{"formula": "TiAlN2", "sg": "I41/amd", "case": "Ar trapped at a vacancy of N, Ar next to 3 Al and 3 Ti and 10 N", "xc": "r²SCAN", "remark": "not checked against measurements; the small cell strains the interstitial, raising its energy", "interstitial Ar–vacancy binding energy without zero-point correction (positive = attractive) [eV]": 6.02, "E_b of interstitial Ar to the vacancy (with ZPE, E_b > 0 for attraction) [eV]": 6.03}